Computed values

Formula  Symmetry  System  experiment  Theory  Remark  Electron affinity χ [eV]
AlBP2(100)  Pmn21  12.1-Å-thick slab  -  HSE06  -  3.7
Nb3TeI7  P3m1  atomically thin sheet, 1L  -  rVV10  doubtful  4.3
Ga4AlSb5  I-4m2  (100) surface, 8.7 Å film  -  HISS  -  3.8
Ga4SiO8(001)  C2/m  15.1-Å-thick slab  -  r2SCAN  -  5.1
Hg2SnCs2Te4(100)  C2/m  8.1-Å-thick slab  -  LDA  -  3.5
Zn5S4Te(100)  I-4  13.0-Å-thick slab  -  HISS  -  3.6
Sb4STe5  Cm  atomically thin sheet, 3 ML  -  rVV10  doubtful  4.5
SnS  P4/nmm  (001) surface, 23.0 Å film  SnS (Pnma): electron affinity = 3.65 eV (single crystal, 300 K, XPS and IPES)  HISS+SOC  -  3.4